crystal & symmetry & case & method & remark & substitution energy [eV] \\
\hline
GeBi2Te4 & - & S substituting for Te (next to 3 Bi) in a sheet, 1 in 16 & r2SCAN & doubtful: it includes the strain energy of another functional's geometry & -0.1 \\
TiO2 & P3121 & F substituting for O, 1 in 18 & r2SCAN & doubtful: it includes the strain energy of another functional's geometry & 0.7 \\
ordered Sc$_{0.5}$In$_{0.5}$N & P2/m, #10 & substitutional C impurity at the N site (site 3 of 4), 1-in-12 replacement & LDA & doubtful: it includes the strain energy of another functional's geometry & 4.0 \\
Pt2Si & P31m & Ag substituting for Pt (11-fold site), 1 in 18 & MACE-MPA-0 (machine-learned potential) & - & 0.6 \\